Computed values

According to r²SCAN+D3(BJ), InAlN2 (P3m1, no. 156) has a theoretical VBM–CBM gap of 1.40 eV. Measurements on Al0.5In0.5N (alloy, wurtzite, P63mc) find an optical gap of 2.56 eV (film, sputtered on sapphire, degenerate n-type 10^20-10^21 cm-3, Burstein-Moss shifted).

At the HSE06@PBE level, Sn3CO8 (C2, no. 5) shows a theoretical VBM–CBM gap of 2.83 eV.

At the DFT-LDA level, MgCd2S3 (P63mc) (+2% biaxial strain in the (10-10) plane) shows a theoretical VBM–CBM gap of 1.20 eV.

According to HSE06@PBE, Y3AlO6 (Cm, no. 8) (-1.2% (001) biaxial strain) has a theoretical VBM–CBM gap of 5.65 eV.